Computed values

When the recoil ejection of Mo from the surface of bare Mo(100) surface (kick polar angle 25° measured from the outward normal, azimuth drawn at random among open directions, outermost Mo having 9 Mo–Mo bonds to the surface, cell of 0.79 nm² at 0 K) is calculated with r²SCAN molecular dynamics (remark: not checked against measurements), the estimated residual outward kinetic energy of Mo after escape, for a recoil energy of 8.699 eV is 0.19 eV, the estimated residual outward kinetic energy of Mo after escape, for a recoil energy of 9.177 eV is 0.56 eV and the estimated residual outward kinetic energy of Mo after escape, for a recoil energy of 10.18 eV is 1.41 eV.